Computed values

(11-20)-oriented Ga2Zn2Ca2Ba surface [R-3m, rhombohedral], film 6.8 angstroms in thickness by PET-MAD-S 1.6 (machine-learned potential) -> surface energy per unit area 0.80 J m⁻²
Mg4Pd2Ag3 [P-3m1], (10-10) surface, 7.8 Å film by r²SCAN -> surface energy per unit area 1.20 J m⁻²
ordered Hf0.25Ti0.25Zr0.5Se0.5Te1.5 [P1, triclinic] by optB88-vdW -> electronic density of states near the Fermi level (within about 0.4 eV) 0.326 states/eV per atom
NbTlNa2O4 [I-42m, tetragonal], neutral Ne at an interstitial site, 32-atom host supercell by WC -> calculated largest energy gap near the Fermi level 3.258 eV, calculated occupied-unoccupied gap 3.258 eV
(11-20)-oriented LiNbO3-type magnesium metastannate surface, film 10.5 angstroms in thickness by HSE -> calculated Eg 2.79 eV; vs experiment: MgSnO3 (phase not stated): optical gap = 3.38 eV (film, direct allowed, spray-deposited from 1:1 Mg:Sn solution, annealed at 500 C, Tauc plot)
Nb2Zr4C3N3 [C2/m, monoclinic], Hf atom occupying a Zr lattice site, site fraction 1/12 by GGA-PBEsol -> substitutional energy -0.06 eV
(0001)-oriented Zn3Zr surface [P63/mmc, hexagonal], film 4.3 angstroms in thickness by MS-B86bl (remark: doubtful) -> electronic density of states near the Fermi level (within about 0.2 eV) 0.796 states/eV per atom
Pt2TaSSe5 [Cm, monoclinic] by r2SCAN+D3(BJ) -> electronic density of states near the Fermi level (within about 0.4 eV) 0.433 states/eV per atom
double perovskite InNaRb2F6, Mg atom occupying a Na lattice site, site fraction 1/4 by r²SCAN -> calculated largest energy gap near the Fermi level 5.914 eV, calculated occupied-unoccupied gap 0.000 eV
Cs2HfCl4Br2 [C2/m], (100) surface, 19.1 Å film by HSE -> calculated Eg 5.04 eV
CuPtZr4 [I422, tetragonal] by EAM (force field) -> modulus of rigidity (Hill average) 20.92 GPa, Hill-averaged Young's modulus 59.29 GPa, elastic constant C11 132.4 GPa, elastic constant C12 126.3 GPa, elastic constant C13 100.0 GPa, elastic constant C33 158.5 GPa
(100)-oriented CoZrGe surface [P4/nmm, tetragonal], film 3.8 angstroms in thickness by WC -> electronic density of states near the Fermi level (within about 0.2 eV) 0.848 states/eV per atom
(101)-oriented AuRh2Hf2 surface [P4/mbm, tetragonal], film 10.3 angstroms in thickness by HSE -> vacuum work function 3.66 eV
Ga2Ti4CN [P-3m1, trigonal], Pb atom occupying a Ti lattice site (next to 3 C), site fraction 1/16 by DFT-LDA (remark: doubtful: it includes the strain energy of another functional's geometry) -> substitutional energy 5.34 eV
TaTiGe [P31m, trigonal] by HSE -> electronic density of states near the Fermi level (within about 0.4 eV) 0.540 states/eV per atom
Ta2NbMo2S10 [P1], N substituting for S (site 5 of 10), 1 in 20 by rVV10 -> electronic density of states near the Fermi level (within about 0.4 eV) 0.376 states/eV per atom
aluminum thiophosphate [C2/m, monoclinic] by DFT-LDA (remark: doubtful: it includes the strain energy of another functional's geometry) -> formation energy from the elements -0.68 eV atom⁻¹
Ag6InAl [R-3], (11-20) surface, 3.8 Å film by GGA-PBEsol -> surface energy per unit area 1.07 J m⁻²
RhIrBaP2 [I-4m2, tetragonal] by HSE (remark: doubtful: it includes the strain energy of another functional's geometry) -> formation energy from the elements -1.08 eV atom⁻¹
CaLaCuGa [F-43m] by HSE -> electronic density of states near the Fermi level (within about 0.2 eV) 0.547 states/eV per atom, Fermi velocity averaged over the Fermi surface 5.210 10⁵ m/s
Heusler MnCo2Si [Fm-3m], In substituting for Mn, 1 in 8 by PBEsol+DMFT -> largest long-lived d-shell local moment in the paramagnetic state 3.346 μ_B, largest instantaneous d-shell moment m_inst 3.540 μ_B
ZnTi4N3 [P63/mmc, hexagonal] by optB88-vdW -> formation energy from the elements -1.55 eV atom⁻¹
Al3NiPt2Hf3 [P-62m, hexagonal] by DFT-LDA -> electronic density of states near the Fermi level (within about 0.2 eV) 0.297 states/eV per atom
(110)-oriented Sn2PbSSe2 surface [I4/mmm, tetragonal], film 14.8 angstroms in thickness by r²SCAN (remark: doubtful: it includes the strain energy of another functional's geometry) -> surface energy per unit area 0.23 J m⁻²
V2Si2O7 [Fd-3m, cubic], N atom occupying an O lattice site (next to 2 Si), site fraction 1/28 by HSE -> calculated largest energy gap near the Fermi level 2.145 eV, calculated occupied-unoccupied gap 2.145 eV, total spin moment per cell 15 μ_B, highest spin moment of any atom 1.695 μ_B
RhAgGeS4 [Imma, orthorhombic], neutral S antisite on the Ge site, 28-atom host supercell by vdW-DF3-opt2 -> calculated largest energy gap near the Fermi level 0.381 eV, calculated occupied-unoccupied gap 0.381 eV
Ga6AsSb5 [C2], neutral Sb-on-Ga antisite (site 3 of 3), 36-atom cell, from the pure elements by SevenNet-0 (machine-learned potential) -> defect formation energy 0.89 eV
Ti5In2Sb [I4/mmm] by GAM -> electronic density of states near the Fermi level (within about 0.4 eV) 0.983 states/eV per atom
Y2AuZn3Ga4 [P-4m2], neutral Ga vacancy (site 3 of 3), 30-atom cell by HISS -> electronic density of states near the Fermi level (within about 0.4 eV) 0.288 states/eV per atom
InBaLiCl6 [P312, trigonal], neutral O at an interstitial site, 27-atom host supercell by HSE -> calculated largest energy gap near the Fermi level 4.614 eV, calculated occupied-unoccupied gap 4.614 eV
Sn3GaPt2Ca2 [Cm, monoclinic], neutral Ga antisite on the Pt site (next to 3 Ca, 2 Ga and 4 Sn), 32-atom host supercell by HSE -> electronic density of states near the Fermi level (within about 0.4 eV) 0.258 states/eV per atom
(001)-oriented GaNiO3 surface [R-3, rhombohedral], film 8.8 angstroms in thickness by r²SCAN -> highest spin moment of any atom 1.638 μ_B